## bulk GaAs (F-43m) in which 1.56% of the arsenic sites are occupied by sulfur (impurity density 3.4×10²⁰ cm⁻³), periodic array of neutral dopants, at the undoped r2SCAN lattice, no spin-orbit coupling
LAK on r2SCAN geometries results
remark: not checked against measurements
dopant scattering potential for electrons (rms matrix element times cell volume, between states 0.96 Å⁻¹ apart and 0.43 eV from the band edge): 170 eV Å³

## 4H polytype of SiC (P6₃mc) with antimony substituted for 6.25% of its silicon atoms (3.0×10²¹ dopants per cm³), periodic array of neutral dopants, site beside 4 C (quasi-cubic), at the undoped r2SCAN lattice, site symmetry 3m, no spin-orbit coupling
TASK on r2SCAN geometries results
remark: not checked against measurements; another form is close in energy, and other methods may prefer it
dopant scattering potential for electrons (rms matrix element times cell volume, between states 1.18 Å⁻¹ apart and 0.00 eV from the band edge): 15 eV Å³